First-principles data

Hole transport in lanthanum fluorocarbonate (La(CO3)F) in #189 was studied in r²SCAN with spin–orbit coupling, where its highest power factor over relaxation time (300 K) equals 38 ×10¹⁰ W/(m K² s), its highest power factor over relaxation time (600 K) equals 55 ×10¹⁰ W/(m K² s) and its highest power factor over relaxation time (900 K) equals 61 ×10¹⁰ W/(m K² s).
Negative charge carriers (e⁻) in Bi2Sn5S8 in #164 was studied in r²SCAN with spin–orbit coupling (remark: The undoped crystal's own electrons and holes change the coefficient by 10 μV/K or more up to 10²⁰ per cm³ at 300 K, up to 10²⁰ at 600 K and up to 10²⁰ at 900 K, and the second set's often at heavier doping and lower temperature too. Those values, of which some even have their sign reversed, hang on the overlap, and on giving electrons and holes the same relaxation time. r2SCAN can close a real gap. HSE06 gives these bands no gap), where its Seebeck coefficient at 600 K (doping 1e+18 per cm³) equals 36 μV/K, its Seebeck coefficient at 600 K (doping 1e+19 per cm³) equals 35 μV/K, its Seebeck coefficient at 600 K (doping 1e+20 per cm³) equals 25 μV/K and its Seebeck coefficient at 600 K (doping 1e+21 per cm³) equals -53 μV/K.